Calculated properties

Q: What does DFT-PBEsol give for Ti impurity at the Σ5 (310)[001] symmetric tilt grain boundary in face-centered cubic Al (one solute per 1.01 nm² of boundary area) (remark: the same calculation in r2SCAN missed its lab check; may depend on the cell's size)?
A: The lowest segregation energy, referenced to a substitutional site in bulk Al (negative values favour segregation) is -0.08 eV.

Task: estimate the detailed balance with unit sticking on optB88-vdW//rev-vdW-DF2 result for Ir(100) with adsorbed CH$_2$CO (remark: the same calculation in rev-vdW-DF2 missed its lab check on binding energies).
Answer: log₁₀ of the desorption rate coefficient in s⁻¹ at 200 °C -5.3, log₁₀ of the desorption rate coefficient in s⁻¹ at 300 °C -1.1 and log₁₀ of the desorption rate coefficient in s⁻¹ at 400 °C 1.7

Task: estimate the CCSD(T)//ωB97X-D3(BJ) result for the gas-phase EI fragmentation pathway Pt(O$_2$CH)$_2$ + e⁻ → [Pt(O$_2$CH)]⁺ + O$_2$CH + 2e⁻ (remark: not checked against measurements).
Answer: thermochemical threshold at 0 K 13.38 eV

Task: estimate the rev-vdW-DF2 result for an ordered monolayer of the alcohol C12H26O (R-OH → RO* + ½ H2, R = dodecyl) on bare Co(0001) (5.44 molecules per nm², 2 per cell) (remark: this kind of calculation missed its lab check).
Answer: coating thickness t (highest atom of the surface before coating to highest atom of the monolayer, H ignored) 15.6 Å

Task: estimate the ωB97M-V/SMD//B3LYP-D4 result for the third transition state in the aqueous cleavage of the Ge-Ge bond of GeH2(OH)-GeH3 (a cluster model of germanium) by OH⁻ with N(CH3)4⁺ (3 further explicit waters, etchant at 1 mol/L, its parts already together, associative path; at this point: H transfer).
Answer: IAO charge on the central Ge atom 1.13 e and charge of the departing Ge atom in the intrinsic atomic orbital basis -0.07 e

Q: What does DFT-PBEsol give for the band of the Si-O stretch of OH bonded to Si (mixed with the bend of OH bonded to Si; motion of the slab's own bonds; the lower in wavenumber of 2 such; 3 modes per cell) at the reacting site before the step O-H* + Hf(MeCp)2Me(OMe) → O-Hf(MeCp)2Me* + MeOH on α-cristobalite SiO2(101) with 4.9 single silanols per nm² (1.6 nm² cell) (remark: not checked against measurements)?
A: The infrared intensity per cell for polarization perpendicular to the surface is 280 km/mol.

Q: What does DFT-r2SCAN give for an yttrium-for-titanium substitution in Ti$_2$AlN [#194] (remark: not checked against measurements)?
A: The solution energy of Y relative to bulk Y and bulk Ti is 1.74 eV.

Q: What does DFT-r2SCAN give for fluorine at an interstitial site paired with an oxygen-for-nitrogen substitution in GaN (charge 0, Cs symmetry, atom: the defect's F, with 3 Ga, 1 O and 2 N as neighbours)?
A: The on-site force constant along the stiffest axis (all other atoms fixed) is 17.3 eV/Å², the second-largest eigenvalue of the single-atom Hessian (all other atoms frozen) is 10.7 eV/Å² and the smallest eigenvalue of the on-site force-constant matrix with all other atoms held fixed is 10.4 eV/Å².

Q: What does DFT-r2SCAN give for an In atom (bonded to 5 O; 3.52 Å from the defect) at an O vacancy (charge +2; the missing O was bonded to 3 In; nearest metals In at 2.3 Å, In at 2.4 Å, In at 2.4 Å, In at 3.2 Å and In at 3.5 Å) in amorphous InZnO_x (In/Zn = 5/1) (remark: not checked against measurements; a learned potential made the glass; without the cell's charged background, about 0.2 eV higher per unit of positive charge; with the core hole its sign may differ)?
A: The initial-state chemical shift of the In 1s binding energy from its mean in the defect-free film is 0.19 eV and the initial-state indium 1s core-electron binding energy minus that of the same atom without the defect is 0.15 eV.

Task: estimate the PBEsol on HSE06 geometries result for a scandium-for-zirconium substitution paired with an aluminum-for-zirconium substitution in monoclinic ZrO$_2$ (charge -1, spin 1/2, about C1 symmetry, nucleus: Zr with 7 O at 2.05 to 2.30 Å, 4.76 Å from the atom with the most spin) (remark: this charge is never the stable one).
Answer: quadrupole interaction constant eQV_zz/h for zirconium-91 -27.8 MHz and site spin magnetisation (Voronoi-cell integration) 0.001 electrons

Q: What does DD-r2SCAN give for nitrogen at an interstitial site paired with substitutional arsenic in Si (total magnetic moment 1 μB for q = +1 and 0 μB for q = 0) (remark: one charge is never the lowest (negative U); such values missed their lab check)?
A: The ħω_eff, charge state q = +1, along the +1/0 configuration coordinate is 19 meV, the Franck–Condon shift d$_{FC}$ in charge state 0, from the geometry of charge state +1 is 0.44 eV, the Huang–Rhys factor on the q = 0 potential energy surface, starting from the q = +1 structure is 14, the ħω_eff, charge state q = 0, along the +1/0 configuration coordinate is 31 meV and the full width at half maximum of the emission band at 0 K for electron capture at charge +1 is 0.23 eV.

Task: estimate the DFT (LDA) result for an α-In$_2$Se$_3$-structured AlGaS$_2$Se monolayer ordered S-Al-Se-Ga-S from its bottom face (polar starting point (bottom metal in tetrahedra, top metal in octahedra), relaxed) (remark: not checked against measurements; another form is lower than the polar one).
Answer: E$_{VBM}$ − E$_{vac}$ (top side) -6.293 eV and E$_{CBM}$ − E$_{vac}$ (top side) -5.426 eV

Q: What does ωB97M-V/SMD//B3LYP-D4 give for the aqueous cleavage of the Si-O bond of Si(C6H5)(OH)2-OSiH3 (a cluster model of a low-k film or a silane's monolayer) by water (helped by H3PO4) (3 further explicit waters, etchant at 1 mol/L, an alternative to the lowest path found, associative path) (remark: this method missed its lab check)?
A: The ΔG‡(25 °C, largest rise from reactants or any earlier minimum) is 87.7 kJ/mol.

Q: What does DFT-HSE06 give for silver at an interstitial site in InAlP$_2$ [#115] (chemical potentials referenced to the elemental phases) (remark: a lower state may be missing; not checked against measurements)?
A: The formation energy for E$_F$ in the middle of the band gap is 1.70 eV, the ground-state defect charge for E$_F$ − E$_V$ = E$_g$/2 is 1 e, the formation energy (charge +1, Fermi level at VBM) is 0.57 eV and the formation energy (charge -1, Fermi level at VBM) is 4.91 eV.

Q: What does DD-PBE0 on HSE06 geometries give for a carbon-on-silicon antisite paired with a boron-for-silicon substitution in 4H-SiC (4H polytype, charge 0, spin 1/2, on the quasi-cubic site of Si and the quasi-cubic site of Si, about C1 symmetry, nucleus: C with 1 C at 1.67 Å and 3 Si at 1.92 to 1.94 Å, 2.53 Å from the atom with the most spin)?
A: The ¹³C Fermi contact term a is 46.9 MHz, the ¹³C anisotropic hyperfine parameter b (A∥ = a + 2b) is 5.78 MHz and the site spin magnetisation (Voronoi-cell integration) is 0.055 electrons.

Task: estimate the r2SCAN+rVV10//rev-vdW-DF2 result for the surface reaction CH$_3$OH(ads) + O(ads) → CH$_3$O(ads) + OH(ads) on Ru(10$\bar{1}$5) bearing 8.9 preadsorbed O per nm² (lateral cell area: 1.35 nm²) (remark: the same calculation in rev-vdW-DF2 missed its lab check on clean surfaces' barriers; the layer rearranges into a higher form than its reference, and a lower one may exist; the search may have missed a lower arrangement of the layer).
Answer: E$_a$ of the reverse step, with the products adsorbed apart as the reference 0.39 eV and transition-state destabilization relative to the clean surface, both energies referenced to the gas (positive = less stable) 0.78 eV

Q: What does PBEsol on HSE06 geometries give for a manganese-for-titanium substitution in antiferrodistortive SrTiO$_3$ (charge 0, spin 3/2, about C1 symmetry, nucleus: Ti with 6 O at 1.87 to 2.04 Å, 3.87 Å from the atom with the most spin, mean of 3 alike) (remark: some of the distortion may be the host's own; its structure isn't quite that of the measured centre)?
A: The site spin magnetisation (Voronoi-cell integration) is 0.006 electrons.

Task: estimate the rev-vdW-DF2 result for adsorbed SiH on Si-terminated Mo$_3$Si(110) carrying 8.9 pre-adsorbed C per nm² (lateral cell area: 1.35 nm²) (remark: this method missed its lab check on clean surfaces; the surface itself rearranges; the layer rearranges into a higher form than its reference, and a lower one may exist; may include a further rebuilding of the surface).
Answer: formation energy (reference species: SiH$_4$(g), H$_2$(g)) 0.01 eV

Q: What does r2SCAN on r2SCAN+rVV10 geometries give for an O atom (bonded to H and O, and to Si of the surface) of intact adsorbed H2O2 on clean, dimerized Si$_{0.5}$Ge$_{0.5}$(100) with p(2x2) dimer buckling (at a coverage of 0.82/nm²) (remark: one random arrangement of the alloy; at best metastable, as a reacted form is lower)?
A: The net Bader charge of the oxygen atom in the ground state is -0.83 e.

Q: What does DD-r2SCAN give for hydrogen at an interstitial site paired with a germanium-for-silicon substitution in β-Si$_3$N$_4$ (total magnetic moment 0 μB for q = +1 and 1 μB for q = 0) (remark: it has rearranged away from the named sites; one charge is never the lowest (negative U); one vibration describes it poorly; from an extrapolated curve; such values missed their lab check)?
A: The Huang–Rhys factor on the q = 0 potential energy surface, starting from the q = +1 structure is 79.

Q: What does DD-PBE0 on r2SCAN geometries give for an extra Mo atom in amorphous MgSiO3 (charge +4, Fermi level at mid-gap, mean over cells' lowest sites) (remark: not checked against measurements; a learned potential made the glass)?
A: The E$_{sol}$ (ref. free Mo atom) is -2.23 eV.

Q: What does r2SCAN+rVV10 give for a shorted metal/ferroelectric/metal capacitor with a tetragonal BaTiO$_3$ (001) film (space group P4mm) between a SrO-ended SrRuO$_3$(001) bottom contact and a Pd(001) top contact (17 cation planes thick, ending in TiO2, cubic perovskite SrRuO3 and fcc Pd strained to fit the film, abrupt single-domain model, polarized away from the top interface, reached by spontaneous reversal from the opposite polarity, at the interface that the polarization points away from) (remark: not checked against measurements)?
A: The interfacial O–Pd contact density (O in the film, Pd in the electrode) is 12.7 per nm², the smallest interatomic separation between film-side O and electrode-side Pd is 2.12 Å, the average O(film)–Pd(electrode) bond length is 2.12 Å, the interfacial Ti–Pd contact density (Ti in the film, Pd in the electrode) is 25.4 per nm², the smallest interatomic separation between film-side Ti and electrode-side Pd is 2.97 Å and the average Ti(film)–Pd(electrode) bond length is 2.97 Å.

Q: What does DFT-r2SCAN give for Pt_i in amorphous NbN (initially placed in the largest voids and relaxed, averaged over sites) (remark: a learned potential made the glass)?
A: The Q$_B$(Pt), relaxed site is -0.73 e, the Bader volume of Pt at rest is 20.9 Å³, the m_Pt at the local minimum is 0 μB and the first-neighbour distance of the Pt atom at its local energy minimum is 2.13 Å.

Task: estimate the DFT-r2SCAN result for Zn2SnO4 (P4122) with Hf on 6.25% of the Zn sites (1.5×10²¹ cm⁻³) (periodic array of neutral dopants, site beside 6 O, at the undoped r2SCAN lattice, lowest competing form, site symmetry 1) (remark: not checked against measurements).
Answer: ΔE relative to the preferred form with site symmetry 2 0.13 eV, mean bond distance between the hafnium atom and its first neighbours 2.109 Å, smallest first-neighbour distance around hafnium 1.965 Å, maximum Hf–ligand bond length 2.293 Å and off-centre displacement of hafnium 0.15 Å